Simulation summary

Calculations on the gas-phase reaction ZnMe(NHEt) → ZnHMe + HN=CHMe with transition-state theory on ωB97M(2)//PBE0-D3(BJ) (remark: not checked against measurements) yield a log10 k∞ (s⁻¹) at 200 °C of -6.1, a log10 k∞ (s⁻¹) at 300 °C of -2.7 and a log10 k∞ (s⁻¹) at 400 °C of -0.3.

With r2SCAN meta-GGA, we obtain for an O atom (bonded to 1 In and 2 Ga; 3.22 Å from the defect) at an O vacancy holding one H (charge -1; as H on metal; the missing O was bonded to 2 In and 1 Ga; nearest metals In at 1.9 Å, In at 2.5 Å, Ga at 3.1 Å, Ga at 3.7 Å and Ga at 3.8 Å) in non-crystalline InGaZnO4 (remark: such values missed their lab check; a learned potential made the glass; it may ionize in a larger cell; metals trap two of the electrons, and in HSE06 such forms are almost never as stable as charge +1) a ¹⁷O quadrupolar coupling constant C_Q of 4.78 MHz and an electric field gradient asymmetry parameter of 0.41.

Calculations on the reaction HfCp2Cl2 → C10H9Cl2Hf* + H* (by C-H scission; HfCp2Cl2 = dichlorobis(cyclopentadienyl)hafnium) at a full inhibitor layer of acetic acid (bound by AcOH → C2H3O2* + ½ H2; 7.6 per nm²), less one molecule per cell, on bare Ru(0001) (1.57 nm² cell, gas at 10 Pa) with transition-state theory on optB88-vdW//r2SCAN+rVV10 (remark: not checked against measurements; assumes that the H is carried off; with estimated vibrations) yield a base-10 logarithm of the per-site net rate in s⁻¹ at 150 °C, assuming no competing reactions of -25.3, a base-10 logarithm of the per-site net rate in s⁻¹ at 250 °C, assuming no competing reactions of -20.8 and a base-10 logarithm of the per-site net rate in s⁻¹ at 350 °C, assuming no competing reactions of -17.7.

With HSE06-D3(BJ)//r2SCAN+rVV10, we obtain for the reaction O-H* + (O)2Hf(NEtMe)2* → (O)3Hf(NEtMe)* + HNEtMe (later ligand exchange; following O-H* + Hf(NEtMe)4 → O-Hf(NEtMe)3* + HNEtMe and then O-H* + O-Hf(NEtMe)3* → (O)2Hf(NEtMe)2* + HNEtMe; the grafted Hf is bonded to two O and one OH of the surface) on hydroxylated α-Al2O3(0001), with 15.3 bridging OH per nm² (1.37 nm² cell) (remark: not checked against measurements) a ΔE_rxn (separated products) of 0.09 eV, a ΔEr to the adsorbed product state, prior to desorption of -0.89 eV and an E_des of the gaseous product of 0.97 eV.

With r2SCAN+rVV10//rev-vdW-DF2, we obtain for the reaction Ir(CH3NC(CH2)NCH3)(CO)2* → Ir(CO)2* + CH3NC(CH2)NCH3* on Si-terminated IrSi(011) (axes b < a < c) (remark: this method puts whole depositions too far uphill) a ΔE of reaction with adsorbates at infinite separation of -0.43 eV.

Calculations on the Ge(Si)–N(O) pair in alpha-quartz O2Si (P3221) (charge 0, spin 1/2, about C1 symmetry, nucleus: N with 1 Si at 1.71 Å and 1 Ge at 1.80 Å, part of the defect and with the most spin) with r2SCAN on HSE06 geometries yield an e²Qq/h (¹⁴N) of 5.11 MHz and a ∫(ρ↑ − ρ↓) dV over the atom's Voronoi cell of 0.890 electrons.

Calculations on the gas-phase reaction AlMe2(NHMe) → AlHMe2 + HN=CH2 with CCSD(T)//PBE0-D3(BJ) (remark: not checked against measurements; the saddle lies below the separated products) yield a one-step enthalpic barrier at 298 K of 167.4 kJ mol⁻¹.

With harmonic transition-state theory on RPBE//rev-vdW-DF2, we obtain for TiCl3(ads) → TiCl2(ads) + Cl(ads) on C54-TiSi2(131) (Si/Ti termination, a < b < c) a lg(k_fwd/s⁻¹) at 200 °C of 3.0, a lg(k_fwd/s⁻¹) at 300 °C of 4.7, a lg(k_fwd/s⁻¹) at 400 °C of 5.8 and a 300 °C reverse rate constant per site at unit coverages, log10(k/s⁻¹) of 3.2.

Calculations on gaseous Hf(SiH3)4 (name: tetrakis(silyl)hafnium) with binary-encounter-Bethe (BEB) theory on Hartree-Fock orbitals with an ωB97M-V threshold (remark: not checked against measurements; Hartree-Fock's electronic state may differ from DFT's) yield a total ionisation cross section σ_ion for 10 eV electrons of 0.671 Å², a total ionisation cross section σ_ion for 12 eV electrons of 2.10 Å², a total ionisation cross section σ_ion for 15 eV electrons of 5.68 Å², a total ionisation cross section σ_ion for 20 eV electrons of 11.7 Å², a total ionisation cross section σ_ion for 30 eV electrons of 19.2 Å² and a total ionisation cross section σ_ion for 50 eV electrons of 23.2 Å².

With HSE06 on r2SCAN+rVV10 geometries, we obtain for monoclinic (P21/c) ZrO2 where Gd and Si occupy 12.5% and 6.25% of the cation sites and compensating vacancies occupy 3.12% of the O sites (stress-free, one quasi-random Zr26Gd4Si2O62 cell) (remark: not checked against measurements; 4f levels left out) a calculated VBM–CBM gap (counting any defect levels) of 5.27 eV.

With harmonic transition-state theory on r2SCAN+rVV10//rev-vdW-DF2, we obtain for the surface reaction C2H5* → CH3CH* + H* on the Si-terminated MnP-type RhSi(011) surface (axes b < a < c) (remark: the same calculation in rev-vdW-DF2 missed its lab check on barriers) a lg(k_fwd/s⁻¹) at 200 °C of 0.6, a lg(k_fwd/s⁻¹) at 300 °C of 2.6, a lg(k_fwd/s⁻¹) at 400 °C of 4.1 and a 300 °C reverse rate constant per site at unit coverages, log10(k/s⁻¹) of 8.9.

With RPBE, we obtain for AsGa (F-43m) (in compression along [111], other stresses relaxed) (remark: not checked against measurements; in r2SCAN an instability sets in before the peak) an ideal compressive strength σc (first local maximum in true stress) of 19.2 GPa and a compressive ε_eng at σ_peak of 20 %.

With DFT (PBEsol), we obtain for SrTiO3 perovskite ((111) film clamped to the lattice of LaNiO3, space group C2/m, pseudocubic axes a ≤ b ≤ c) (remark: not checked against measurements) a lattice parameter a of 3.839 angstrom, a unit-cell dimension b of 3.855 angstrom, a cell length c of 3.855 angstrom, a V/Z of 56.99 Å^3, a mean octahedron–anion–octahedron bond angle of 169.2 degrees and a largest departure of a unit-cell angle from 90° of 1.8 degrees.

Calculations on Li (Im-3m) with LAK (remark: not checked against measurements) yield a ρ₀λ figure of merit in the constant-mean-free-path approximation of 9.67 ×10⁻¹⁶ Ω m².

Calculations on the reaction aniline → NHPh* + H* (by N-H scission) on F-terminated amorphous HfO2 (6.7 F nm⁻²) (1.19 nm² cell) with r2SCAN+rVV10 (remark: this method missed its lab check on barriers; one patch of a glass that a learned potential made; the slab has a lower form) yield a ΔE‡ relative to the separated reactants of -0.35 eV.

Calculations on (111) cleavage through a layer of substitutional S on Si sites in Si (Fd-3m) (1.95 S per nm² or 1 per 4 primitive cells of the plane, neutral cell, cut between atomic planes 2.36 Å apart, with S on the relaxed surface after cleaving) with r2SCAN meta-GGA yield a Bader charge on S of -1.16 e, a minimum S-Si distance of 2.36 angstrom and a height of sulfur relative to the outermost substrate atom of -0.41 angstrom.